Calculated properties

| formula | symmetry | case | functional | remark | result |
|---|---|---|---|---|---|
| LaPdCd | P31m | - | DFT-PBEsol | - | density of states within about 0.4 eV of the Fermi level 0.696 states/eV per atom |
| Ti2NiAl | P4/mmm, tetragonal | - | mBEEF | - | density of states within about 0.4 eV of the Fermi level 1.030 states/eV per atom |
| TiPtCuAl | F-43m, cubic | neutral antisite titanium on the platinum sublattice (TiPt), supercell of 32 atoms | rev-vdW-DF2 | - | density of states within about 0.4 eV of the Fermi level 0.655 states/eV per atom |
| MgIn2VO6 | R3, rhombohedral | neutral antisite vanadium on the magnesium sublattice, supercell of 40 atoms | DFT-PBEsol | - | density of states within about 0.4 eV of the Fermi level 0.393 states/eV per atom; spin polarisation near the Fermi level 98.85 %; net spin moment of the cell 7 μB; largest spin moment on one atom 1.400 μB |
| C40 tantalum disilicide | P6_422, hexagonal | sodium dopant on a silicon site (NaSi), 16.7% Na-doped | DFT-PBEsol | - | density of states within about 0.4 eV of the Fermi level 0.470 states/eV per atom |
| Sr5Au2Ag | Fmmm, orthorhombic | - | optB86b-vdW | - | density of states within about 0.4 eV of the Fermi level 0.647 states/eV per atom |
| 6R-tantalum disulfide | - | - | DFT-r2SCAN | - | density of states within about 0.4 eV of the Fermi level 0.508 states/eV per atom |
| Y3GeC | Cmcm, orthorhombic | - | r²SCAN+SOC | - | density of states within about 0.4 eV of the Fermi level 0.663 states/eV per atom |
| ordered W0.5Mo4.5Ge3 | C2, monoclinic | neutral antisite tungsten on the germanium sublattice (WGe) (next to 9 Mo and 1 W), supercell of 32 atoms | DFT-r2SCAN | - | density of states within about 0.4 eV of the Fermi level 0.628 states/eV per atom |
| VSn2NbS8 | P2/m, monoclinic | selenium dopant on a sulfur site (Se_{S}) (site 2 of 4), 1 out of 16 | MS-B86bl | - | density of states within about 0.4 eV of the Fermi level 0.172 states/eV per atom; spin polarisation near the Fermi level 73.94 %; net spin moment of the cell 3.998 μB; largest spin moment on one atom 1.674 μB |
| Fe7Al4Ge6 | Im-3m, cubic | mercury dopant on an aluminum site (HgAl), 1 out of 8 | DFT-PBEsol | - | density of states within about 0.4 eV of the Fermi level 0.607 states/eV per atom; spin polarisation near the Fermi level -60.18 %; net spin moment of the cell 17.72 μB; largest spin moment on one atom 1.699 μB |
| MgCoZn11 | P-1, triclinic | neutral missing zinc atom (VZn) (next to 1 Co, 2 Mg and 9 Zn), supercell of 26 atoms | DFT-PBEsol | - | density of states within about 0.4 eV of the Fermi level 0.346 states/eV per atom |
| Au3Ag2Sn2 | C2/m, monoclinic | - | DFT-PBEsol | - | density of states within about 0.4 eV of the Fermi level 0.318 states/eV per atom |
| Ta3WS7Se | Cm, monoclinic | - | HSE03 | - | density of states within about 0.4 eV of the Fermi level 0.446 states/eV per atom |
| Ru4FeAl5 | P4/mmm, tetragonal | neutral antisite aluminum on the ruthenium sublattice (AlRu) (8-fold site), supercell of 40 atoms | r²SCAN+rVV10 | doubtful | density of states within about 0.4 eV of the Fermi level 0.476 states/eV per atom; net spin moment of the cell 8.848 μB |
| La2PdAgGe2 | P-6m2, hexagonal | - | TASK | - | density of states within about 0.4 eV of the Fermi level 0.508 states/eV per atom |